| crystal | symmetry | system | method | remark | principal titanium-47 hyperfine parameter closest to zero [MHz] | ⁴⁷Ti principal hyperfine coupling constant (intermediate in magnitude) [MHz] | largest-magnitude principal value of the ⁴⁷Ti hyperfine tensor [MHz] | core spin-polarisation contribution to the ⁴⁷Ti Fermi contact term [MHz] |
|---|---|---|---|---|---|---|---|---|
| rutile titanium dioxide | P4₂/mnm | F-Al pair (F_O–Al_Ti), charge -1, spin 1/2, about C1 symmetry, nucleus: Ti with 6 O at 1.98 to 2.04 Å, with the most spin | DFT-HSE06 | hardly checked against measurements for such a metal; much of the isotropic part may be the PAW potential's error; the orbital term is left out, and may be large | 11.2 | 21.8 | 57.4 | 48.9 |